Computed values

compound; symmetry; theory; remark; calculated band gap [eV]; experimental value
InGeO3; P-31m; HSE06; -; 2.7; -
K2PdF8; C2/m; r2SCAN; -; 0.0; -
Rb4EuI6; R-3c; r2SCAN+rVV10; -; 1.5; -
K3GdGe3O8(OH)2; Pnma; HSE06; -; 5.5; -
CuSe3O9; Cc; HSE06; -; 3.8; -
Na2CeTiCl8; P2/m; HSE06; -; 3.0; -
YScRuO6; P-31c; HSE06; -; 0.3; -
LaYAgAu; F-43m; r2SCAN; -; 0.0; -
rock salt CdO; -; HSE06; -; 0.9; optical gap 2.1 eV (mostly optical data, may exceed electronic gap)
LaCrTe3; Pnma; HSE06; -; 0.3; -
Ta6VW5; Immm; r2SCAN; -; 0.0; -
HoBi2O4I; P4/mmm; HSE06; 4f levels left out; 2.2; -